Simulation summary

When Mg2CdHgTe4 (space group Pm) is calculated with SevenNet-0 (machine-learned potential), the ΔHf is -0.56 eV/atom.

When ZrAuCu (space group #187) is calculated with AM05+SOC, the ΔHf is -0.42 eV/atom.